reaction Rh(acac)(cod)* → Rh(cyclo[CH2CH2CHCHCH2CHCHCH])(acac)* + H* on Rh(111) precovered with 5.1 O per nm², 1.57 nm² cell, acac: acetylacetonate, cod: 1,5-cyclooctadiene / RPBE//rev-vdW-DF2 / transition-state destabilisation relative to the clean surface, both energies referenced to the gas (positive = less stable) 1.38 eV
the reaction MoO2(acac)2* → MoO(acac)2* + O* on Mo(110) precovered with 4.6 NH per nm², 1.75 nm² cell, acac: acetylacetonate / optB88-vdW//rev-vdW-DF2 (remark: the same calculation in rev-vdW-DF2 missed its lab check on clean surfaces' barriers; the barrier may be too high, as the path starts above the reactants' lowest state; the layer rearranges into a higher form than its reference, and a lower one may exist; it binds differently on the clean surface) / transition-state destabilisation relative to the clean surface, both energies referenced to the gas (positive = less stable) 0.80 eV
reaction Ir(C2H4)2(Cp)* → Ir(C2H4)(Cp)* + C2H4* on Ir(211) precovered with 1.6 (Cp) per nm², 1.82 nm² surface supercell / rev-vdW-DF2 (remark: this method missed its lab check on clean surfaces' barriers; the clean surface was searched harder than the layer; the clean surface's value is doubtful) / transition-state destabilisation relative to the clean surface, both energies referenced to the gas (positive = less stable) 2.10 eV
CH3CH2I(a) → CH3CHI(a) + H(a) on Ru(0001) precovered with 1.3 hexafluoroacetylacetonato ligands/nm², 1.59 nm² cell, hfac: hexafluoroacetylacetonate / rev-vdW-DF2 (remark: this method missed its lab check on clean surfaces' barriers; only an estimate, as no saddle converged; the clean surface's cell may differ in width; the clean surface's value is doubtful; further bonds break past the saddle) / transition-state destabilisation relative to the clean surface, both energies referenced to the gas (positive = less stable) 0.18 eV